Simulation summary

InAl3Sb4 (P-43m) by PBEsol -> shear modulus (Hill average) 26.29 GPa, Young's modulus (Hill average) 67.27 GPa, elastic constant C11 74.99 GPa, elastic constant C12 38.80 GPa, elastic constant C44 33.76 GPa
Ti$_2$AgAl (I4/mmm, No. 139) by LDA -> calculated band gap 0.00 eV
rock-salt CaS (Fm-3m), +1.6% biaxial strain in the (111) plane by PBE0@PBE -> calculated smallest direct gap 5.078 eV [experiment: unstrained CaS (Fm-3m): smallest direct gap = 5.3 eV]
NbTiMo2 (Fm-3m) by PET-MAD-S 1.6 (machine-learned potential) (remark: without LO-TO splitting) -> highest zone-center phonon 247 cm-1